Compound  Space group  Case  Theory  Remark  Result
orthorhombic C4H14F5InN2  Ibam  holes  HSE06 with spin–orbit coupling  The holes are so heavy that they may hop rather than move in bands, which the calculation assumes  Seebeck coefficient at 300 K (doping 1e+18 per cm³) 768 μV/K; Seebeck coefficient at 300 K (doping 1e+19 per cm³) 570 μV/K; Seebeck coefficient at 300 K (doping 1e+20 per cm³) 372 μV/K; Seebeck coefficient at 300 K (doping 1e+21 per cm³) 174 μV/K
trigonal BaCoNa2O8V2  P-3  -  r2SCAN+U  -  mean field temperature 4.7 K; Curie Weiss temperature 4.7 K